Computed values

Compound & Space group & Case & Theory & Remark & Result \\
\hline
UB12 & Fm-3m & (001) surface, 11.1 Å film & rVV10 & - & N(E) within ~0.2 eV of E$_{F}$ 0.418 states/eV per atom \\
Pt$_{2}$CuGa & I4/mmm & neutral copper on the platinum site (CuPt), 32-atom cell & TM & - & N(E) within ~0.4 eV of E$_{F}$ 0.263 states/eV per atom \\
TiTaCo$_{2}$Al$_{4}$ & P4mm & vanadium replacing tantalum, 1 in 4 & DFT (PBEsol) & - & substitutional energy 0.18 eV \\
Ta$_{8}$Cr(1 1 0) slab & I4/mmm & 6.9 Å film & r2SCAN meta-GGA & - & surface energy γ 2.57 J/m^2 \\
Ag$_{2}$GaGeTe$_{4}$ & I-4 & neutral gallium vacancy defect (VGa), 32-atom cell, from the pure elements & SG4 & doubtful: it includes the strain energy of another functional's geometry & E$_{form}$ 0.53 eV \\
TiNbSi$_{4}$ & C2/m & tungsten replacing niobium (WNb), 25% W & DFT (PBEsol) & - & N(E) within ~0.4 eV of E$_{F}$ 0.430 states/eV per atom \\
ScIr$_{2}$In & P4/mmm & gold replacing iridium (AuIr), 1 in 16 & HSEsol & - & N(E) within ~0.4 eV of E$_{F}$ 0.225 states/eV per atom \\
ordered Hf$_{0.75}$Ti$_{0.25}$S$_{2}$ & R-3m & - & r2SCAN+D3(BJ) & - & CBM effective mass 0.62 mₑ \\
RuIr(1 1 0) slab & I4$_{1}$/amd & 5.4 Å film & MS-PBEl & doubtful: it includes the strain energy of another functional's geometry & surface energy γ 3.31 J/m^2 \\
Ca$_{2}$Pt$_{2}$In(0 1 0) slab & C2/c & 5.6 Å film & r2SCAN meta-GGA & - & N(E) within ~0.2 eV of E$_{F}$ 0.401 states/eV per atom \\
MgBi$_{2}$Te$_{4}$ & R-3m & atomically thin sheet, 1 layer & r2SCAN+rVV10 & - & enthalpy of formation -0.43 eV per atom \\
FeCu$_{2}$Co$_{2}$Pt$_{4}$ & Cm & - & DFT (PBEsol) & - & N(E) within ~0.4 eV of E$_{F}$ 0.929 states/eV per atom; spin polarisation near the Fermi level -49.53 %; largest atomic spin magnetic moment 2.861 Bohr magnetons; ΔE$_{mix}$ vs. C2/m Fe$_{3}$Co$_{2}$Pt$_{4}$ and C2/m Cu$_{3}$Co$_{2}$Pt$_{4}$ 1.141 meV per atom \\
TlMnVCl$_{6}$(11-20) slab & P312 & 12.6 Å film & r2SCAN meta-GGA & - & electron affinity (EA) 5.74 eV \\
Hf$_{2}$ZnN(11-20) slab & R-3m & 4.8 Å film & r2SCAN+SOC & doubtful: it includes the strain energy of another functional's geometry & surface energy γ 2.09 J/m^2 \\
Sr$_{2}$Cu$_{4}$ZnSi$_{3}$ & P-4m2 & neutral strontium self-interstitial (Sr$_\text{i}$), 30-atom cell & r2SCAN meta-GGA & - & N(E) within ~0.4 eV of E$_{F}$ 0.361 states/eV per atom \\
CaIr2O6 & P-31m & (10-11) surface, 6.6 Å film & HSE06 hybrid DFT & - & largest atomic spin magnetic moment 0.911 Bohr magnetons \\